HSE06 gives a Gd-for-Y substitution (14-fold site) in Y6RuIn2 [P31m] (1 out of 18) (remark: doubtful: it includes the strain energy of another functional's geometry) a substitution energy of 0.14 eV.
r2SCAN gives a Cr-for-Pt substitution in Cu3Au-type VPt3 (1 out of 24) a substitution energy of 0.37 eV.
r2SCAN predicts that a Hf-for-vanadium substitution in Ta2VSi2 [P4/mbm] (1 out of 6) has a substitution energy of -0.07 eV.
LDA predicts that Ga substituting for Cd in Mg3CdO4 [Cmmm] (1 in 4) has a substitution energy of -0.07 eV.
optB88-vdW gives a Nb-for-Hf substitution in HfTiGe [P4/nmm] (1 out of 8) (remark: doubtful: it includes the strain energy of another functional's geometry) a substitution energy of 0.50 eV.
PBEsol gives an As-for-Cd substitution in CdIn2O4 [I41/amd] (1 out of 4) a substitution energy of 1.89 eV.
PBEsol predicts that an Ir-for-Rh substitution (site 1 of 2) in RhSi3As2 [P1] (1 out of 6) has a substitution energy of 0.06 eV.
r2SCAN gives a Mg-for-Al substitution (site 1 of 3) in GaAl3Sb4 [Cc] (1 out of 12) a substitution energy of 0.41 eV.
r2SCAN predicts that an In-for-Pd substitution (site 1 of 5) in NbMnPd14 [P4/mmm] (1 out of 28) (remark: doubtful: it includes the strain energy of another functional's geometry) has a substitution energy of -1.79 eV.
PBEsol predicts that Al substituting for In in Na5InS4 [P21/m] (1 in 4) has a substitution energy of -1.34 eV.
r2SCAN predicts that a Sb-for-Hg substitution (site 3 of 3) in MgCd4Hg3S8 [P3m1] (1 out of 9) has a substitution energy of 1.58 eV.
r2SCAN gives a P-for-As substitution in Ca4NAsTe [Cmcm] (1 out of 4) a substitution energy of 0.30 eV.
PBEsol predicts that a Ba-for-La substitution in LaRuPdSi2 [I-4m2] (1 out of 9) has a substitution energy of 1.61 eV.
optB88-vdW predicts that a Pb-for-Ge substitution (site 3 of 3) in Rh4Ge3Si [Pm] (1 out of 12) (remark: doubtful: it includes the strain energy of another functional's geometry) has a substitution energy of 1.18 eV.
PET-MAD-S 1.6 (machine-learned potential) predicts that a Ge-for-Sb substitution (site 2 of 5) in Ga2Al4AsSb5 [C2] (1 out of 15) has a substitution energy of 0.73 eV.
HSE06 predicts that an In-for-Hg substitution in CsRbCdHgSb2 [P3m1] (1 out of 4) (remark: doubtful: it includes the strain energy of another functional's geometry) has a substitution energy of 0.57 eV.